Computed values

1. Sn2ZnO3 in P21/m: PBE+D3(BJ) G_Hill 18.34 GPa, aggregate Young's modulus Y (VRH) 46.05 GPa, Hill-averaged Poisson ratio 0.256